## VGeBi in I4mm
r2SCAN results
computed VBM–CBM gap: 0.0 eV

## tetragonal Zr2Si2SeS in P4mm
PET-OMAD-S (machine-learned potential) results
V/N: 17 Å3/atom